crystal; space group; system; functional; average surface energy [J/m2]; mean direction-averaged surface stress (tensile positive) [N/m]
(0001) Ca4Ag3Bi surface; R-3m; Ag termination above Ca and, on the other side, Ca termination above Bi; r²SCAN; 0.60; 0.3
CdSnGeAsP; P1; (01-2) surface, ending in Ge over Sn and, on the other side, ending in As over P; r²SCAN; 0.50; 1.1
(100) Ni2Zn3Ge surface; Fd-3m; half a layer of Zn termination above Zn; r²SCAN; 1.26; 1.1
MgSnAsP; Cc; (110) surface, ending in Mg over P and, on the other side, ending in As over Mg, As and Sn; r2SCAN+rVV10; 1.02; 1.8
(20-1) Ag2CdGeTe2Se2 surface; C2; Ag termination above Se and, on the other side, Te termination above Ge; r2SCAN+rVV10; 0.45; 0.4
(10-10) UNiGa surface; P-62m; UNiGa termination above Ga and, on the other side, Ga termination above Ni; r²SCAN; 1.57; 0.9
(10-11) 211 MAX phase Ti2AlC surface; -; C termination above Al and, on the other side, Al termination above Ti; r²SCAN; 2.44; 0.7
MgSn2O3; Pnma; (001) surface, ending in O over MgSn and, on the other side, ending in O over Sn; r²SCAN; 0.46; 0.3
(101) NbGa2Al surface; I-4m2; half a layer of Ga termination above Al and, on the other side, half a layer of Ga termination above Ga and Nb; r²SCAN; 1.74; 1.8
(110) CaNi4Sn2 surface; I4/mcm; 2 Ca termination above Sn and, on the other side, Sn termination above 2 Ni; r²SCAN; 1.39; 0.4
(001) La4NiSn8 surface; Pmm2; La termination above Sn and Sn and, on the other side, 2 Sn termination above La, Sn and Sn; r²SCAN; 0.92; 0.2
(211) Sr4MgFe3O12 surface; Im-3m; half a layer of O termination above O and, on the other side, half a layer of O termination above Sr2MgFeO2; r²SCAN; 1.15; -0.4
(10-1) Sc4PSe2S surface; P2/m; Sc2PSe termination above Sc and, on the other side, Sc termination above SeS; r²SCAN; 0.66; 1.8
(10-11) CsMgH3 surface; R-3m; CsH termination above Cs and, on the other side, Cs termination above H; r²SCAN; 0.27; 0.1
Nb2Be17; R-3m; (01-12) surface, ending in 3 Be over 3 Be and NbBe3 and, on the other side, ending in 3 Be over NbBe3; r²SCAN; 2.80; 1.3
(111) MnAl10 surface; Fd-3m; 3 Al termination above MnAl3 and, on the other side, 3 Al termination above 3 Al and 6 Al; r²SCAN; 0.90; 2.3